Relaxed structures from a DFT study of Ba on Hf's site next to a vacancy of O in HfO2 (P21/c)

They can include metastable forms and reference structures, such as a clean host or a free molecule. Learned potentials proposed many of the starting structures, and made any amorphous part.

A periodic cell (BaHf47O95, charge -1, net moment 1 μB), relaxed in r2SCAN:
143
Lattice="-4.2421 10.3633 -5.2226 4.2421 10.3633 5.2226 11.0983 -5.1817 -5.2226" pbc="T T T"
Hf 7.76 7.598 -8.915
O 6.115 6.506 -8.075
O 6.446 3.726 -7.934
O 6.655 9.152 -7.741
O 3.365 6.912 -7.006
O 8.462 7.26 -7.017
O 8.442 1.868 -6.907
Hf 5.019 2.784 -6.756
Hf 5.162 7.907 -6.74
Hf -0.018 7.989 -6.74
Ba 7.72 5.09 -6.437
Hf 7.308 0.215 -6.307
Hf 2.19 5.396 -6.315
Hf 2.224 10.559 -6.298
Hf 7.317 10.58 -6.31
O 9.06 -0.83 -6.06
O 9.115 9.633 -6.072
O 3.881 4.316 -6.044
O -1.205 9.476 -5.988
O 3.941 9.476 -6.044
O 10.866 -3.85 -5.38
O 5.714 1.26 -5.354
O 10.876 1.301 -5.316
O 0.611 6.518 -5.33
O 10.812 6.51 -5.322
O 0.627 11.689 -5.327
O 5.722 11.695 -5.349
O 10.866 11.728 -5.321
O 5.669 6.556 -5.235
O 6.07 3.682 -5.07
O 1.116 9.02 -5.103
O 6.283 9.037 -5.125
O 8.019 0.82 -4.383
O 2.902 6.01 -4.393
O -2.19 11.221 -4.368
O 2.93 11.194 -4.394
O 8.037 11.234 -4.398
Hf 4.688 4.971 -4.16
Hf 4.676 10.116 -4.155
Hf 9.757 -0.229 -4.12
O 8.144 6.019 -4.122
Hf 9.763 10.146 -4.129
Hf -0.457 10.153 -4.123
Hf 9.746 15.33 -4.14
Hf 9.85 4.994 -3.994
Hf 6.855 2.349 -3.704
Hf 12.005 2.355 -3.687
Hf 1.785 7.545 -3.71
Hf 6.885 7.506 -3.706
Hf 11.996 7.581 -3.681
Hf 1.761 12.732 -3.708
Hf 6.829 12.735 -3.71
Hf 11.958 12.75 -3.695
O 8.636 3.401 -3.515
O -1.548 13.83 -3.509
O 3.489 13.786 -3.455
O 8.585 -1.73 -3.432
O 3.484 3.448 -3.414
O 3.494 8.613 -3.434
O 8.612 8.639 -3.424
O 8.433 13.882 -3.422
O -1.714 8.76 -3.253
O 5.299 1.248 -2.718
O 10.416 1.272 -2.725
O 0.181 6.441 -2.721
O 5.292 6.421 -2.681
O 10.465 6.456 -2.657
O 0.176 11.622 -2.711
O 5.26 11.602 -2.726
O 10.439 11.555 -2.717
O 5.289 16.801 -2.715
O 5.788 -1.255 -2.491
O 0.695 3.936 -2.503
O 5.814 3.923 -2.495
O 10.928 3.93 -2.472
O 0.69 9.103 -2.501
O 5.788 9.101 -2.51
O 10.928 9.087 -2.485
O 0.732 14.327 -2.512
O 5.753 14.291 -2.498
O 2.505 1.731 -1.78
O 7.603 1.742 -1.773
O 12.719 1.763 -1.79
O 2.477 6.931 -1.784
O 12.751 6.919 -1.783
O 2.471 12.107 -1.786
O 7.563 12.07 -1.806
O 2.493 17.288 -1.783
O 7.56 6.988 -1.708
Hf -0.873 2.807 -1.521
Hf 4.238 2.81 -1.531
Hf 9.329 2.798 -1.533
Hf -0.782 7.91 -1.5
Hf 4.227 7.986 -1.525
Hf 9.318 8.001 -1.506
Hf -0.877 13.227 -1.543
Hf 4.213 13.163 -1.529
Hf 1.319 0.221 -1.083
Hf 1.358 5.372 -1.077
Hf 6.44 5.406 -1.095
Hf 11.557 5.417 -1.053
Hf 1.31 10.589 -1.082
Hf 6.413 10.562 -1.093
Hf 1.327 15.777 -1.073
O 8.179 4.353 -0.861
O 13.276 4.327 -0.817
O 3.088 4.35 -0.839
O 3.041 9.513 -0.823
O 8.155 9.517 -0.81
O 3.053 14.697 -0.82
O 4.867 6.533 -0.1
O 9.953 6.521 -0.094
O 4.854 11.694 -0.12
O 5.379 3.841 0.101
O 10.441 3.843 0.099
O 0.255 3.853 0.105
O 0.22 9.001 0.105
O 5.349 9.028 0.108
O 10.47 9.017 0.112
O 0.269 14.223 0.127
O 5.352 14.196 0.107
O 0.274 19.404 0.075
O 2.082 6.042 0.823
O 7.15 6.014 0.846
O 12.258 6.051 0.814
O 2.033 11.212 0.823
O 7.163 11.216 0.818
O 2.084 16.421 0.852
Hf 3.832 4.985 1.083
Hf 8.892 4.971 1.085
Hf 3.783 10.157 1.082
Hf 8.9 10.151 1.083
Hf 3.797 15.32 1.079
Hf 6.005 7.562 1.527
Hf 11.116 7.567 1.543
Hf 6.019 12.741 1.525
O 2.617 8.641 1.791
O 7.724 8.632 1.803
O 2.633 13.803 1.783
O 4.431 6.459 2.514
O 4.438 11.629 2.483
O 4.928 9.124 2.707
Hf 3.362 8.002 3.698
